Simulation summary

Ru16SnSi15 (Fm-3m), (111) surface / DFT-r2SCAN / surface energy 1.90 J/m²